{"formula": "P6/mmm ScB2(0001) on Pnma LaCrO3(110)", "xc": "r2SCAN+rVV10 with HSE06 band edges", "remark": "this method failed a lab check: a barrier's change between two metals on one substrate", "Schottky barrier height for electrons [eV]": 1.86, "Schottky barrier height for holes [eV]": 2.54}